First-principles data

r2SCAN meta-GGA run on (1 0 3) T′-La2PdO4 surface finished: r2SCAN energy change on adsorption of H2 without dissociation = -0.53 eV